DFT results

crystal & symmetry & case & method & remark & result & lab value \\
\hline
Si₃CGe₂ & P3m1 & at 8 GPa & TPSS & - & density of states within about 0.2 eV of the Fermi level 0.187 states/eV per atom & - \\
PbAl₂ZrO₆ & R32 & cell parameters taken from BaAl₂ZrO₆ & GGA-PBE & - & calculated smallest direct gap 2.878 eV & - \\
ordered Ga₀.₅In₀.₅As₀.₅Sb₀.₅ & P3m1 & - & DFT-LDA & without LO-TO splitting & highest zone-center phonon frequency 244 cm⁻¹ & - \\
1T-tungsten disulphide & - & - & DFT-LDA & - & bulk modulus 68 GPa & WS2 (P63/mmc): bulk modulus 61 GPa \\